Simulation summary

reduced-density amorphous InGaZnO4 (ρ = 4.75 g cm⁻³), O atom (neighbours Ga at 1.86 Å (which has 4 O), Ga at 1.88 Å (3 O), In at 2.15 Å (5 O); 2.36 Å from the defect) at an O vacancy (charge +1; the missing O was bonded to 2 In and 1 Ga; nearest metals Ga at 1.7 Å, In at 2.3 Å, In at 2.3 Å, Ga at 3.3 Å and Zn at 3.3 Å) by r²SCAN (remark: a learned potential made the glass; this form is never the stable one in HSE06) => s-orbital spin population in the atom's PAW sphere 0.013 electrons, α minus β p-electron population in the atom's PAW sphere 0.033 electrons